Formula	Symmetry	System	Functional	Remark	Formation enthalpy [eV]
La2Pd4Ge3Si	P-4m2	neutral La vacancy, 30-atom cell, from the pure elements	r²SCAN+SOC	doubtful: it includes the strain energy of another functional's geometry	4.6
La4Zn3Bi8	Fmm2	neutral Bi vacancy (site 2 of 3), 30-atom cell, from the pure elements	GGA-PBEsol	doubtful	1.6
WMo3Se3Te5	P1	neutral Mo-on-Te antisite (site 2 of 5), 24-atom cell, from the pure elements	HSE	doubtful: it includes the strain energy of another functional's geometry	4.2
tetragonal LaRh4Ge2	P4_2/mnm	V(La)^{0}, 28-atom cell, from the pure elements	optB88-vdW	doubtful: it includes the strain energy of another functional's geometry	3.2
Sc2Co6B	Fm-3m	neutral B-on-Co antisite, 36-atom cell, from the pure elements	r²SCAN	doubtful	-2.6
HfTi4Al2C3	R-3m	neutral C vacancy (next to 3 Hf and 3 Ti), 40-atom cell, from the pure elements	GGA-PBEsol	-	2.5
Hf4ZrS6Se4	P3m1	neutral Se-on-S antisite (site 1 of 6), 45-atom cell, from the pure elements	r²SCAN+D3(BJ)	-	0.5
Cd2Zn4SeTe5	P3m1	neutral Te vacancy (site 2 of 5), 36-atom cell, from the pure elements	PET-OMat-S (machine-learned potential)	-	2.8
CdZn2S3	Cm	neutral Cd vacancy (site 1 of 2), 36-atom cell, from the pure elements	BEEF-vdW	doubtful: it includes the strain energy of another functional's geometry	3.2
hexagonal TiFeSi	P-62m	V(Fe)^{0}, 27-atom cell, from the pure elements	PET-OMat-S (machine-learned potential)	-	2.0
rhombohedral NaBe4As3	R-3m	V(As)^{0} (8-fold site), 32-atom cell, from the pure elements	BEEF-vdW	-	2.0
orthorhombic Hf3Zr3CN5	Pmm2	V(Hf)^{0} (site 2 of 3), 24-atom cell, from the pure elements	HSE	doubtful: it includes the strain energy of another functional's geometry	4.2